Crystal & System & Theory & Remark & Result \\
\hline
organosilicate glass (SiCOH) with one methyl group to each Si (modelled as Si22C22O33H66) & reaction Si-CH3 + H2 → Si-H + CH4 of one molecule with one Si-CH3 bond, at one 1.85 Å bond picked for a low product, with the attacked Si bonded to 3 O and 1 C, and the leaving C to 3 H and 1 Si at angles of 110°, 110° and 113° to the bond & r2SCAN+rVV10 & this method missed its lab check on reaction energies; the glass is a bond-switching model & final-state energy relative to the free reactant molecule and pristine glass (by-product in the gas phase, negative if exoergic) -0.13 eV \\
beta-Ga₂O₃ & O vacancy, on the O site with 3 Ga neighbours at a mean 1.87 Å, net spin 1 μB at charge +1 and 0 μB at charge 0, in a metastable form at charge +1 & r²SCAN & one charge is never the lowest (negative U); such barriers missed their lab check, and real ones can be far lower & classical electron trapping barrier from configuration-coordinate potential energy curves, defect charge +1 before capture 0.08 eV; Marcus barrier for electron capture in charge state +1 0.10 eV \\